DFT results

We ran vdW-DF-cx on CeNiC<sub>2</sub> (Amm2) and found that its magnetization M is 0.00 μ_B/atom.
We ran rVV10 on cubic Fe<sub>3</sub>O<sub>4</sub> and found that its magnetization M is 0.57 μ_B/atom. When it is measured, the saturation moment per atom is 0.586 μB (approximate).